Calculated properties

According to r²SCAN+rVV10, Tl3Y2BiSe6 (thallium yttrium bismuth selenide) (C2/m, no. 12) has a Bi 6p electron count per atom (filled states) of 2.2, a Se 4p electron count per atom (filled states) of 4.6 and a band center ε_4p − E_VBM of occupied Se states of -2.59 eV.
At the DFT (r2SCAN) level, CoNiRh4Ga2 intermetallic (P4/mmm, no. 123) shows a distance between the nearest nickel and rhodium atoms of 2.56 Å, a distance between the nearest rhodium and gallium atoms of 2.56 Å and a distance between the nearest cobalt and rhodium atoms of 2.58 Å.
At the r²SCAN shifted to the HSE06 gap level, Ba4PbF10 (barium lead fluoride) (I4/mmm, no. 139) shows a refractive index extrapolated to infinite wavelength of 1.57, an optical dielectric constant of 2.46, an index of refraction at 589 nm of 1.58, an optical anisotropy Δn in the long-wavelength limit of 0.002, an optical birefringence at 589 nm of 0.003 and an Abbe number Vd of 62.
According to r²SCAN+rVV10, Cl4 Fr2 I2 Pd1 (I4/mmm, no. 139) has a ⟨q_Bader⟩(Fr) of 0.87 e, a ⟨q_Bader⟩(Pd) of 0.69 e, a ⟨q_Bader⟩(I) of -0.09 e and a ⟨q_Bader⟩(Cl) of -0.56 e.
According to DFT (r2SCAN), MgTiRh2 intermetallic (Fm-3m, no. 225) has a volume of 14.5 Å³ per atom.
According to hybrid DFT (HSE06), Ag2TeBr6 (R-3) has a calculated E_gap of 2.86 eV.
At the DFT (r2SCAN) level, Sr2Au4InSn3 intermetallic (P-4m2, no. 115) shows a ρλ along the worst axis of 21.9 ×10⁻¹⁶ Ω m².
According to DFT (r2SCAN), C18H20Ag2N4O6S2 (P-1, no. 2) has a r2SCAN-calculated gap in the absence of spin-orbit effects of 2.52 eV.
According to r²SCAN+rVV10 shifted to the HSE06 gap, Br1 Hg1 Li1 S1 (Pmma, no. 51) has a refractive index extrapolated to infinite wavelength of 2.07, an optical dielectric constant of 4.28, an index of refraction at 589 nm of 2.14, an optical anisotropy Δn in the long-wavelength limit of 0.235, an optical birefringence at 589 nm of 0.266 and an Abbe number Vd of 20.
At the DFT (r2SCAN) level, B6 Ba2 Mg1 O12 (R-3, no. 148) shows an electron density-of-states effective mass of 0.56 m_0, an effective density of states in the conduction band at room temperature of 1.1e+19 cm⁻³, an E_CB2 − E_CB1 of 0.83 eV, a hole eff. mass of 3.2 m_0, a DOS effective mass m*_DOS (holes) of 10 m_0 and a VB effective density of states at room temperature of 7.9e+20 cm⁻³.
At the r²SCAN+U+rVV10 level, NaHgMnCl5 (sodium mercury manganese chloride) (C2/c, no. 15) shows a ΔE to next VB (same spin) of 0.00 eV.
At the DFT (r2SCAN) level, Ir1 Mn2 Ru1 Si2 Ti2 (P-4m2, no. 115) shows a N(EF) of 0.43 per eV per atom.
According to DFT (r2SCAN), Ca3Pd2Ga9 intermetallic (Immm, no. 71) has an unscreened Drude plasma energy of 3.87 eV, a smallest eigenvalue of the unscreened plasma frequency tensor of 3.54 eV, an energy of the lowest-lying plasmon of 13.87 eV, a −Re(ε)/Im(ε) at a wavelength of 633 nm of 0.21, a solar absorptance of an opaque sample of 40 % and a T_lum (film thickness 10 nm) of 18 %.
According to DFT (r2SCAN), Mg6Au2Al intermetallic (Immm, no. 71) has an imaginary dielectric function ε2 (interband only) at 0.5 eV of 176, an imaginary dielectric function ε2 (interband only) at 0.75 eV of 115, an imaginary dielectric function ε2 (interband only) at 1 eV of 84, an imaginary dielectric function ε2 (interband only) at 1.25 eV of 50, an imaginary dielectric function ε2 (interband only) at 1.5 eV of 33 and an imaginary dielectric function ε2 (interband only) at 2 eV of 16.
According to DFT (r2SCAN), La2ScAl (P21/m) has a distance between the nearest scandium and aluminum atoms of 3.06 Å and a distance between the nearest lanthanum and aluminum atoms of 3.17 Å.
According to r²SCAN shifted to the HSE06 gap, YAcUO6 (yttrium actinium uranium oxide) (P-31c, no. 163) has a photon energy at which the direct absorption coefficient reaches 1 μm⁻¹ of 4.27 eV, a calculated optical absorption onset relative to Eg of 0.25 eV, a photon energy at which the direct absorption coefficient reaches 10 μm⁻¹ of 4.96 eV, an absorption coefficient at 589 nm from direct transitions of 0.00 per μm and a theoretical maximum power conversion efficiency of a 0.5 μm thick solar cell from direct absorption of 0.0 %.
At the r²SCAN+rVV10 level, 119Sn Mössbauer spectroscopy of ordered Sn0.75Ge0.25S (Pm, no. 6) shows a mean isomer shift δ with respect to CaSnO3 or SnO2 of 3.29 mm/s.
According to DFT (r2SCAN), Ba2LuCu3O7 (barium lutetium copper oxide) (Pmmm, no. 47) has a magnetic moment of 0.00 μB per atom.
At the DFT (r2SCAN) level, Mg16AgAl12 intermetallic (Cm, no. 8) shows an elastic stiffness C11 of 106 GPa, an elastic stiffness C12 of 30.5 GPa, an elastic stiffness C13 of 28.3 GPa, an elastic stiffness C22 of 89.3 GPa, an elastic stiffness C23 of 46.6 GPa and an elastic stiffness C33 of 87.7 GPa.
At the r²SCAN+rVV10 level, Ag1 O2 Rb5 S1 (P4/mmm, no. 123) shows a distance between the nearest silver and oxygen atoms of 2.00 Å, a distance between the nearest rubidium and oxygen atoms of 2.70 Å and a distance between the nearest rubidium and sulfur atoms of 3.56 Å.
According to DFT (r2SCAN), Lu6Zn23 intermetallic (Fm-3m, no. 225) has a calculated E_gap of 0.00 eV.
At the DFT (r2SCAN) level, La4Ag3Ga2 intermetallic (P-3m1, no. 164) shows an ε′(633 nm) of -9.2 and an imaginary part of the dielectric constant at a wavelength of 633 nm of 23.
According to DFT (r2SCAN), BaSr2Au4 (Immm) (remark: metallic, and in good metals electrons carry most of the heat) has a B/G of 2.35, a longitudinal speed of sound of 2.84 km/s, a speed of sound (transverse waves) of 1.48 km/s, a mean sound velocity vm of 1.66 km/s, a Debye temperature (ΘD) of 160 K and a κL,min of 0.34 W/m·K.
According to DFT (r2SCAN), Ba2AgGa4Ge3 (P-4m2) has an imaginary dielectric function ε2 (interband only) at 0.5 eV of 75, an imaginary dielectric function ε2 (interband only) at 0.75 eV of 38, an imaginary dielectric function ε2 (interband only) at 1 eV of 31, an imaginary dielectric function ε2 (interband only) at 1.25 eV of 26, an imaginary dielectric function ε2 (interband only) at 1.5 eV of 28 and an imaginary dielectric function ε2 (interband only) at 2 eV of 20.